## dysprosium platinum silicide (DyPt₃Si₂) [Imma], (121)-oriented surface
r2SCAN results
work function φ: 4.43 eV

## TiV$_{2}$C$_{2}$ [No. 71], isolated F impurity
r2SCAN results
solution energy of F on the C site: -1.69 eV
enthalpy of solution of F substituting for C at the solubility limit: 2.98 eV
relaxation volume of F on the C site: 1.0 Å3

## Be$_{15}$SnGe$_{16}$P$_{32}$ [No. 81]
HSE06 results
computed energy band gap: 0.00 eV

## Sc$_{3}$TeS [No. 11], (10-1) slab
r2SCAN results
surface energy per unit area: 0.82 J/m^2